formula, space group, case, theory, remark, result
monoclinic hafnium oxide, -, "Ti substitutional on Hf paired with a Hf vacancy defect, in the lowest-energy configuration along its migration path", r²SCAN, a rival form or path lies close; not checked against measurements, "lowest principal value of the defect elastic dipole, q = -4, Fermi energy at the valence-band maximum (expansion positive) -1.0 eV; intermediate principal value of the elastic dipole tensor (positive = expansive) for charge state -4, Fermi level at the VBM 3.9 eV; maximum eigenvalue of the elastic dipole tensor Pij for q = -4 and EF = E_VBM (positive = expansive) 19.2 eV"
ionization equilibrium [Rh(OH)2(H2O)4]⁺ ⇌ H⁺ + [Rh(OH)3(H2O)3] in aqueous media, -, -, ωB97M-V/C-PCM//B3LYP-D4 with no outer waters and a literature proton hydration energy, the same calculation in ωB97M-V/SMD missed its lab check, pKa (25 °C) 4.0
the aqueous cleavage of the Si-N bond of Si(NHSiH3)2(OH)-NHSiH3 (a cluster model of silicon nitride) by water (helped by H3PO4), -, "3 further explicit waters, etchant at 1 mol/L, associative path", ωB97M-V/SMD//B3LYP-D4, this method missed its lab check, electronic energy of the third intermediate (an adduct) with respect to the isolated reactants -68.0 kJ/mol; electronic energy of the fourth transition state relative to the separated reactants (2 H transfers) -58.3 kJ/mol; electronic energy ΔE of the fourth reaction intermediate (adduct) referenced to infinitely separated reactants -76.7 kJ/mol; ΔE_elec of the adduct Int5 relative to infinitely separated reactants -70.6 kJ/mol; electronic energy of the sixth transition state relative to the separated reactants (Si-N breaks) -49.3 kJ/mol; product complex (PC) electronic energy relative to infinitely separated reactants -84.4 kJ/mol
α-Al2O3, R-3c, "C on O's site next to Ge on Al's site, charge -1, C1 symmetry, local vibrational mode: the highest of 2", RPBE at r²SCAN's lattice, "its lab check passed, but had no case like this", harmonic vibrational frequency 1077 1/cm
"SiC (polytype 3C, space group F-43m, dopant Al, C-site dopant occupancy 3.7%, concentration 1.8×10²¹ cm⁻³)", -, "periodically repeated neutral dopants, lattice constants fixed at the undoped r2SCAN values, no SOC", r²SCAN, not checked against measurements; the valence band edge is ill-defined, calculated mean energy of the second-lowest minority-spin impurity band in the gap (above the valence band edge) 1.52 eV; calculated bottom of the second-lowest minority-spin impurity band in the gap (above the valence band edge) 1.20 eV; calculated top of the second-lowest minority-spin impurity band in the gap (above the valence band edge) 1.85 eV; filling of the second-lowest minority-spin impurity band in the gap 54 %; share on Al of the second-lowest minority-spin impurity band in the gap 20 %; share of the second-lowest minority-spin intragap impurity band carried by the host atoms adjacent to the Al dopant 31 %
"Si(110), with one H on each top Si atom versus amorphous SiO2 with 4.1 OH per nm²", -, "initial uptake of GeH4 with no inhibitor, precursor supplied at 10 Pa", transition-state theory on ωB97M-V//r²SCAN+rVV10 (no better than guessing on published processes), "r2SCAN+rVV10 missed its lab check on sticking probabilities; first steps on ideal surfaces, not a film's selectivity; one patch of a glass that a learned potential made; the reference surface relaxed to a lower form; the slab has a lower form; this approach missed its lab check on selectivity; uptake on H-terminated Si(110) may be too high", log10 of the uptake rate on H-terminated Si(110) over that on SiO2 (400 °C) -7.6; log10 of the uptake rate on H-terminated Si(110) over that on SiO2 (500 °C) -6.5; log10 of the uptake rate on H-terminated Si(110) over that on SiO2 (600 °C) -5.6
amorphous indium gallium zinc oxide with an atomic ratio of In:Ga:Zn = 1:3:2, -, "Ga atom (with a share of the trapped electrons; neighbours O at 1.87, 1.89 and 1.95 Å; nearest metal Zn at 2.57 Å; 1.38 Å from the defect) at an O vacancy (charge 0; the missing O was bonded to 1 In, 1 Ga and 2 Zn; nearest metals Ga at 1.4 Å, Zn at 1.4 Å, In at 2.5 Å, Zn at 2.7 Å and Zn at 3.4 Å)", r²SCAN, not checked against measurements; a learned potential made the glass; with the core hole its sign may differ, "Ga 1s binding energy shift without final-state effects, relative to the Ga average in the defect-free film -0.12 eV; Ga 1s binding energy shift in the initial-state approximation, relative to the same atom without the defect 0.14 eV"
Σ11 (113)[1-10] symmetric tilt grain boundary in diamond-cubic Ge, -, -, HSE06, "from thin grains and few k-points, so it can be tenths of an eV off", "calculated electronic band gap 0.76 eV; E_HOMO − E_VBM,bulk -0.14 eV; lowest unoccupied level relative to the bulk conduction band minimum -0.09 eV"
amorphous Ga-Zn oxide (Ga:Zn = 2:1), -, "O atom (bonded to 2 Ga and 1 Zn; 3.13 Å from the defect) at an O vacancy holding one H (charge +1; as H on metal; the missing O was bonded to 2 Ga and 1 Zn; nearest metals Ga at 1.8 Å, Zn at 2.0 Å, Ga at 2.5 Å, Zn at 3.1 Å and Ga at 3.3 Å)", r²SCAN, such values missed their lab check; a learned potential made the glass, ¹⁷O quadrupole coupling C_Q (eQV_zz/h) 5.28 MHz; asymmetry parameter η of the electric field gradient tensor 0.19
bare TiN(100), -, "reaction Hf(NMe2)4 → C8H23HfN4* + H* (by C-H scission, with the H going to the surface's N; Hf(NMe2)4 = tetrakis(dimethylamido)hafnium), 1.16 nm² cell, gas at 10 Pa", transition-state theory on optB88-vdW//r²SCAN+rVV10, r2SCAN+rVV10 missed its lab check on sticking probabilities; crowded by its periodic images; with estimated vibrations, "log k (base 10, k in s⁻¹) for the surface reaction from the adsorbed state at 250 °C 0.1"
amorphous In-Ga-Zn oxide (In:Ga:Zn = 2:2:1), -, "28 In atoms, defect-free, quenched sample 2", LAK on r²SCAN geometries, "such values missed their lab check, which had only other elements; a learned potential made the glass", ¹¹⁵In C_Q magnitude averaged over all sites 205 MHz; mean absolute value of C_Q (e²qQ/h) for ¹¹⁵In in the 14 InO5 polyhedra 210 MHz; mean absolute value of C_Q (e²qQ/h) for ¹¹⁵In in the 11 InO6 polyhedra 189 MHz
a-SiO2 with a surface OH coverage of 4.1 per nm², -, "reaction O-H* + MoF6 → O-MoF5* + HF at a full inhibitor layer of acetic acid (bound by AcOH + OH* → C2H3O2* + H2O; 3.4 per nm²), 1.45 nm² surface unit cell, gas-phase pressure of 10 Pa", transition-state theory on optB88-vdW//r²SCAN+rVV10, not checked against measurements; one patch of a glass that a learned potential made; the slab has a lower form; with estimated vibrations, "log10(net TOF / s⁻¹) at 250 °C, without competing reactions -17.7; log10(net TOF / s⁻¹) at 400 °C, without competing reactions -14.0; log10(net TOF / s⁻¹) at 550 °C, without competing reactions -11.7"
prereaction complex for the ligand exchange ZrCl4(g) + Zn(C2H5)2(g) → Zr(C2H5)Cl3(g) + Zn(C2H5)Cl(g), -, in the singlet electronic state, PBE0-D3(BJ)//ωB97X-D3(BJ), not checked against measurements, "H(298 K) − ΣH(free reactants, 298 K) -26.3 kJ/mol"
perovskite-type BaZrO3, -, "(110) film at +2% biaxial strain, space group Ibam", DD-PBE0 on r²SCAN+rVV10 geometries, not checked against measurements, calculated band gap 4.83 eV
cubic indium oxide, -, "Zn substitutional on In, charge 0, spin 1/2, on the In site with 6 O at a mean 2.19 Å, about C2 symmetry, nucleus: O with 1 Zn at 2.10 Å and 3 In at 2.22 to 2.42 Å, with the most spin, mean of 2 alike", HSE06, "a lower, rearranged state exists", principal component of A(¹⁷O) with the smallest absolute value 18.0 MHz; ¹⁷O A-tensor eigenvalue of intermediate magnitude 18.8 MHz; largest-magnitude principal value of the ¹⁷O hyperfine tensor -192 MHz; core-polarisation term of the isotropic ¹⁷O HFCC 61.5 MHz
Al/Sc-terminated Al3Sc(111) with an adlayer of O atoms, -, 1.16 nm² surface supercell, optB88-vdW//rev-vdW-DF2, "not checked against measurements; may be far too high, as forms that rebuild the surface were set aside", "average formation energy per adsorbate at a coverage of 14.6 nm⁻², relative to gas-phase O2 -4.91 eV"